amorphous InGaZnO4 quenched at 270 K/ps, Zn atom (bonded to 5 O; 3.86 Å from the defect) at an O vacancy holding two H (charge +2; as one H on metal and a hydroxyl; the missing O was bonded to 2 In and 2 Ga; nearest metals Ga at 1.8 Å, In at 2.0 Å, Ga at 2.4 Å, In at 2.6 Å and In at 3.7 Å); HSE06 on r2SCAN geometries (remark: such values missed their lab check; a learned potential made the glass; the sign means little, as η is near 1); ⁶⁷Zn quadrupole coupling constant (C_Q) -13.2 MHz